Calculated properties

With r2SCAN+rVV10, we obtain for La6AsP2Se3 (C2/m) a reflectance (450 nm) of 28 %, a reflectance (550 nm) of 23 %, a reflectance (633 nm) of 15 % and a reflectance (650 nm) of 13 %.